DFT results

| Formula | Symmetry | Method | Remark | Energy of formation [eV/atom] |
|---|---|---|---|---|
| Ir2TiScLa | I-4m2, No. 119 | OFR2 | doubtful: it includes the strain energy of another functional's geometry | -0.82 |
| SrB2C2 | I4/mcm, No. 140 | HSE06 | - | -0.33 |